Calculated properties

Cd2SiGeP2Bi2 (space group C2) / GGA-PBEsol / enthalpy of formation 0.1 eV per atom
O4 Sn1 Ti1 (space group No. 119), +4.5% equibiaxial strain in (001) / rigid-ion Morse (force field) / atomic volume 13 Å³/atom
TlMgGaCl6 (space group P312), on the lattice of TlMgInCl6 / r²SCAN / nearest-neighbor distance averaged over all atoms 2.515 angstrom / average of the 6 shortest interatomic distances from the Ga site 2.401 angstrom
Al1 C2 Mo2 V1 (space group No. 194) / HSE (remark: doubtful: it includes the strain energy of another functional's geometry) / enthalpy of formation -0.3 eV per atom
B11 TiAu (space group No. 129) / r²SCAN / enthalpy of formation -0.5 eV per atom
Mo2 V5 (space group No. 139) / PET-OMAD-S (machine-learned potential) / enthalpy of formation -0.1 eV per atom
In2MnZnF6 (space group Fm-3m), +1% biaxial strain in the (110) plane / r2SCAN+rVV10 / atomic volume 14 Å³/atom
Mg4 Ni1 Rh1 (space group No. 65), -1% equibiaxial strain in (010) / GGA-PBEsol / electronic DOS in a window of about ±0.2 eV centered on the Fermi energy 0.405 states/eV per atom
As4 Hg1 Mg1 Si2 (space group No. 82) / PET-OMat-S (machine-learned potential) / bulk modulus 58 GPa
Ca3 F2 Sn1 (space group No. 63), +1.6% equibiaxial strain in (001) / r2SCAN+D3(BJ) (remark: without LO-TO splitting) / maximum zone-center phonon frequency (no LO-TO splitting) 415 cm-1
InGa3P3As (space group R3m), -1.5% biaxial strain in the (0001) plane / vdW-DF-cx / theoretical smallest direct gap 0.402 eV
Sn2GeSi (space group P-4m2) / GFN1-xTB (tight binding) / c44 19.20 GPa / Poisson's ratio (Voigt–Reuss–Hill average) 0.389 / empirically estimated Vickers hardness 2.391 GPa / vL (polycrystal) 4.156 km/s / polycrystalline transverse sound velocity 1.775 km/s / elastic-constant Debye temperature TD 196.8 K
LuAlTa2O8 (space group Cmmm) / MACE-MPA-0 (machine-learned potential) / bulk modulus 187 GPa
Ti2TaW3 (space group Cmmm) / EAM (force field) / bulk modulus 225 GPa
Ga5 Ir1 La1 (space group No. 123) / r²SCAN / enthalpy of formation -0.6 eV per atom
C1 Ti2 (space group No. 164) / optB86b-vdW / electronic DOS in a window of about ±0.4 eV centered on the Fermi energy 0.877 states/eV per atom / isotropically averaged Drude plasma energy 3.310 eV / bare in-plane plasma frequency ωp,ab 3.683 eV / c-axis unscreened plasma energy 2.396 eV / ρ × λ (directional average) 14.54 10⁻¹⁶ Ω m² / (ρλ)_ab 11.73 10⁻¹⁶ Ω m²
Al3 Ga3 Ni4 Ta2 (space group No. 139) / MACE-MPA-0 (machine-learned potential) / bulk modulus 171 GPa
Ag1 Se2 Y1 (space group No. 25) / r²SCAN / atomic volume 24 Å³/atom
Zr3PdCu2Al3 (space group P-62m) / rMS-RPBEl / enthalpy of formation -0.6 eV per atom
ordered Al0.75In0.25As (space group No. 215), P = 1.5 GPa / r²SCAN / theoretical bandgap 1.9 eV
Bi1 Hf2 Nb1 (space group No. 123) / HISS / atomic volume 21 Å³/atom
Fe1 Sb1 V1 (space group No. 194), -3% [1-100] uniaxial strain / MS-PBEl (remark: doubtful) / net magnetic moment μ 0.5 μ_B/atom
Al3 Cu2 Ni1 Y3 (space group No. 189) / HSEsol / theoretical bandgap 0.0 eV
Br1 Te1 Y1 (space group No. 129) / GGA-PBEsol / electron effective mass m* 0.39 m_0